{"formula": "Nb2Ir2GaBi", "sg": "I-42d", "xc": "r2SCAN+rVV10", "remark": "doubtful", "mh* (harmonic average over directions) [m_0]": 0.525}
{"formula": "Sr3Bi2O4Te2", "sg": "R-3m", "xc": "SevenNet-l3i5+D3(BJ) (machine-learned potential)", "bulk modulus [GPa]": 65}
{"formula": "WMo2CrC4", "sg": "Cm", "xc": "SevenNet-l3i5 (machine-learned potential)", "vt (polycrystal) [km/s]": 3.945, "θD from the mean sound velocity [K]": 608.6}
{"formula": "AsSb2Te4", "sg": "R-3m", "xc": "HSE", "density of states N(E) averaged over approximately EF ± 0.2 eV [states/eV per atom]": 0.445}